According to HSE06, CuAgIn2Sn2Se8 (Imm2) has a density of 5.980 g/cm³, a mean distance to the nearest neighbour of 2.591 Å, a lattice constant a of 7.933 Å, a lattice constant b of 7.942 Å, a lattice constant c of 11.20 Å and a mean distance from Cu to its 4 nearest neighbours of 2.520 Å.
At the HSE06 level, Sc₃AlN₄ (P4̄3m) shows a density of 3.392 g/cm³, a mean distance to the nearest neighbour of 2.000 Å, a lattice constant a of 4.742 Å, a mean distance from Al to its 4 nearest neighbours of 1.945 Å and a mean distance from Sc to its 4 nearest neighbours of 2.092 Å.
At the HSE06 level, CaMg3F8 (Pm-3m) shows a density of 3.358 g/cm³, a mean distance to the nearest neighbour of 2.184 Å, a lattice constant a of 5.079 Å, a mean distance from Ca to its 8 nearest neighbours of 2.274 Å and a mean distance from Mg to its 8 nearest neighbours of 2.176 Å.
According to r2SCAN, InPd₄Bi₂Sb (Imm2) has a density of 10.48 g/cm³, a mean distance to the nearest neighbour of 2.752 Å, a lattice constant a of 4.165 Å, a lattice constant b of 11.50 Å, a lattice constant c of 7.149 Å and a mean distance from Sb to its 6 nearest neighbours of 2.738 Å.
At the HSE06 level, B₅P₂AsBi₂ (P1) shows a density of 6.795 g/cm³, a mean distance to the nearest neighbour of 2.047 Å, a lattice constant a of 4.928 Å, a lattice constant b of 5.987 Å, a lattice constant c of 6.057 Å and a mean distance from Bi to its 4 nearest neighbours of 2.323 Å.
At the r2SCAN level, ZrTi₂Ni₄Si₄ (Immm) shows a density of 6.115 g/cm³, a mean distance to the nearest neighbour of 2.394 Å, a lattice constant a of 3.719 Å, a lattice constant b of 6.370 Å, a lattice constant c of 12.24 Å and a mean distance from Ti to its 6 nearest neighbours of 2.675 Å.
At the PBEsol level, Ta₂Mo₃Fe (R3̄m) shows a density of 12.46 g/cm³, a mean distance to the nearest neighbour of 2.694 Å, a lattice constant a of 5.092 Å, a lattice constant c of 12.56 Å and a mean distance from Mo to its 6 nearest neighbours of 2.550 Å.
At the r2SCAN level, TaAg₃ (P4/mmm) shows a density of 11.83 g/cm³, a mean distance to the nearest neighbour of 2.774 Å, a mean distance from Ta to its 8 nearest neighbours of 2.855 Å and a mean distance from Ag to its 8 nearest neighbours of 2.855 Å.